Simulation summary

crystal	system	method	remark	result
gaseous Fe(mmp)3	mmp: 1-methoxy-2-methyl-2-propoxo	PBE0-D3(BJ)	-	min. d(Fe-O) (central atom–ligand) 1.832 Å; maximum centre–ligand Fe–O bond distance 2.756 Å; IAO net atomic charge on the central iron atom 1.73 e; QTAIM atomic charge q(Fe) at the central atom 1.87 e
gaseous FeO2⁺	quartet, rearranged, cation of: iron dioxide	ωB97X-D3(BJ)	lacks the spin-orbit correction	smallest Fe–O separation 1.920 Å; angle O-Fe-O 39 degrees